Computed values

Crystal  System  Theory  Remark  Polarisation switching barrier [meV per formula unit]  Energy difference between the reversed and initial states at fixed dopant positions [meV per formula unit]  Spontaneous polarization Ps (half the switched charge along c) [μC cm⁻²]
wurtzite Al0.67Sc0.33N with La on 16.7% of the cation sites  stress-free, one quasi-random Al24Sc16La8N48 cell, uniform polarization reversal through the layered hexagonal structure  PBEsol  not checked against measurements  115.5  1.6  94.3
ZrO2:Ge (Pca2₁, Ge on 6.25% of cation sites)  (111) layer under equibiaxial strain of -1%, one Zr30Ge2O64 special quasi-random cell, domain-wall-free polarization reversal through the tetragonal phase  PBEsol  not checked against measurements  14.0  3.4  47.0